## monoclinic Hf6O9N2 (Cm, no. 8)
PBE results
density: 10.26 g cm⁻³
decomposition energy ΔEd (compound minus competing phases): 86 meV per atom
cohesion energy: 7.54 eV atom⁻¹

## orthorhombic LaCoSi2 (Cmcm, no. 63)
r²SCAN results
density: 5.89 g cm⁻³
decomposition energy ΔEd (compound minus competing phases): 26 meV per atom
cohesion energy: 5.18 eV atom⁻¹
electronic density of states at the Fermi level N(EF): 0.49 per eV per atom